Computed values

compound  functional  remark  work of separation [J/m^2]
the Σ3 (22-1)/(001)[1-10] asymmetric tilt grain boundary in rock-salt TiN  RPBE  not checked against measurements  1.66
Σ5 (210)[001] symmetric tilt grain boundary in diamond-cubic Si  r2SCAN meta-GGA  not checked against measurements  2.96
the Σ15 (5-12)[11-2] symmetric tilt grain boundary in fcc Cu  r2SCAN meta-GGA  not checked against measurements  2.85
Σ43 (335)[1-10] symmetric tilt grain boundary in bcc Mo  RPBE  not checked against measurements  4.17